{"compound": "K₂S(110)/AlInAs₂(100) [zincblende (110)]", "method": "r2SCAN+rVV10", "work of separation per unit area [J/m²]": 0.75, "shortest interatomic distance across the interface [Å]": 2.29, "interfacial dipole [eV]": -2.79}